First-principles data

[r2SCAN+rVV10] La8P3Se4S in R-3m: states at the Fermi level per eV per atom of its element (La 5d) = 0.52, states at the Fermi level per eV per atom of its element (La 4f) = 0.093, states at the Fermi level per eV per atom of its element (P 3p) = 0.052, states at the Fermi level per eV per atom of its element (Se 4p) = 0.054, states at the Fermi level per eV per atom of its element (S 3p) = 0.033
[r²SCAN] Gd2Pd3PtSn2 in P3m1: states at the Fermi level per eV per atom of its element (Gd 5d) = 0.56, states at the Fermi level per eV per atom of its element (Gd 4f) = 0.031, states at the Fermi level per eV per atom of its element (Pd 4d) = 0.18, states at the Fermi level per eV per atom of its element (Pt 5d) = 0.19, states at the Fermi level per eV per atom of its element (Sn 5s) = 0.027, states at the Fermi level per eV per atom of its element (Sn 5p) = 0.61
[r2SCAN+rVV10] BaCuRhSr in R3m: states at the Fermi level per eV per atom of its element (Ba 5d) = 0.35, states at the Fermi level per eV per atom of its element (Sr 4d) = 0.24, states at the Fermi level per eV per atom of its element (Rh 4d) = 0.46, states at the Fermi level per eV per atom of its element (Cu 3d) = 0.22
[r2SCAN+rVV10] BaInPdSr in R3m: states at the Fermi level per eV per atom of its element (Ba 5d) = 0.81, states at the Fermi level per eV per atom of its element (Sr 4d) = 0.60, states at the Fermi level per eV per atom of its element (Pd 4d) = 0.20, states at the Fermi level per eV per atom of its element (In 5s) = 0.061, states at the Fermi level per eV per atom of its element (In 5p) = 1.08
[r²SCAN] Ca2Ga4Ir3Mg in P-4m2: states at the Fermi level per eV per atom of its element (Ca 3d) = 0.28, states at the Fermi level per eV per atom of its element (Ir 5d) = 0.47, states at the Fermi level per eV per atom of its element (Ga 4s) = 0.058, states at the Fermi level per eV per atom of its element (Ga 4p) = 0.42
[r2SCAN+rVV10] FeTeY3 in P2_1/m: states at the Fermi level per eV per atom of its element (Y 4d) = 0.75, states at the Fermi level per eV per atom of its element (Fe 3d) = 0.68, states at the Fermi level per eV per atom of its element (Te 5s) = 0.017, states at the Fermi level per eV per atom of its element (Te 5p) = 0.077
[r2SCAN+rVV10] HfNbSe4 in C2/m: states at the Fermi level per eV per atom of its element (Hf 5d) = 0.34, states at the Fermi level per eV per atom of its element (Nb 4d) = 1.31, states at the Fermi level per eV per atom of its element (Se 4p) = 0.15
[r²SCAN] Ag2Ga in P-62m: states at the Fermi level per eV per atom of its element (Ag 4d) = 0.073, states at the Fermi level per eV per atom of its element (Ga 4s) = 0.10, states at the Fermi level per eV per atom of its element (Ga 4p) = 0.50
[r2SCAN+U] Sr2FeSnO6 in P4/mmm: states at the Fermi level per eV per atom of its element (Sr 4d) = 0.001, states at the Fermi level per eV per atom of its element (Fe 3d) = 0.13, states at the Fermi level per eV per atom of its element (Sn 5s) = 0.005, states at the Fermi level per eV per atom of its element (Sn 5p) = 0.007, states at the Fermi level per eV per atom of its element (O 2p) = 0.082
[r2SCAN+rVV10] NbNiS2 in P2_1/c: states at the Fermi level per eV per atom of its element (Ni 3d) = 0.18, states at the Fermi level per eV per atom of its element (Nb 4d) = 0.35, states at the Fermi level per eV per atom of its element (S 3p) = 0.053
[r²SCAN] Pt2RhTa in Amm2: states at the Fermi level per eV per atom of its element (Ta 5d) = 0.27, states at the Fermi level per eV per atom of its element (Rh 4d) = 0.43, states at the Fermi level per eV per atom of its element (Pt 5d) = 0.17
[r²SCAN] CrSe6V3 in R3: states at the Fermi level per eV per atom of its element (Cr 3d) = 0.28, states at the Fermi level per eV per atom of its element (V 3d) = 1.49, states at the Fermi level per eV per atom of its element (Se 4p) = 0.32